{"formula": "Ti2Sn3S6Se4", "sg": "C2/m", "xc": "r²SCAN+D3(BJ)", "average volume per atom [Å³ per atom]": 23.0}
{"formula": "Mg3La4Ag", "sg": "P4/mmm", "case": "neutral lanthanum vacancy (V_La) (14-fold site), 32 atoms per supercell, pure elements as reference", "xc": "r2SCAN", "energy of formation [eV]": 1.46}
{"formula": "rock-salt NaCl", "case": "neutral chlorine self-interstitial (Cl_i), calculated in a cell of 32 atoms", "xc": "LDA", "total spin magnetic moment of the cell [μB]": 1, "maximum local spin moment [μB]": 0.449}
{"formula": "Ga6NP2As3", "sg": "C2", "case": "neutral arsenic vacancy (V_As) (site 3 of 3), 36 atoms per supercell, pure elements as reference", "xc": "r2SCAN", "energy of formation [eV]": 3.14}
{"formula": "TaRu3Si2", "sg": "P4/mmm", "case": "neutral C interstitial, 24-atom cell", "xc": "r²SCAN+SOC", "near-Fermi-level density of states (DOS, window half-width ≈ 0.4 eV) [states/eV per atom]": 0.336}
{"formula": "Ti5TaRu6", "sg": "Immm", "xc": "r²SCAN+rVV10", "remark": "doubtful: the average over energy may be far from the value at the Fermi level itself, and can even change the other way", "near-Fermi-level density of states (DOS, window half-width ≈ 0.4 eV) [states/eV per atom]": 0.374}
{"formula": "PtTe", "case": "(101) film, about 14 Å thick, with S for the outermost Te", "xc": "HSE06", "electron affinity (EA) [eV]": 4.93}
{"formula": "(0 0 1) Cr4SnS8 surface", "sg": "F-43m", "case": "5.0 Å thick film", "xc": "HSEsol", "maximum local spin moment [μB]": 2.983}